Calculated properties

LiScAuAl (F-43m) | DFT-r2SCAN | density: 6.99 g/cm³ | cohesive energy: 3.85 eV/atom
Sc4C3 (100) (I-43d) | DFT-r2SCAN | surface energy: 1.89 J/m2
NiFeHTeO6 (P21) | r²SCAN+U | volume: 10.0 Å³/atom
MnNi2Bi (P-3m1) | r²SCAN+rVV10 | density: 10.14 g/cm³ | energy above competing phases: 40 meV/atom | cohesive energy: 4.09 eV/atom | states at Fermi level: 0.55 per eV per atom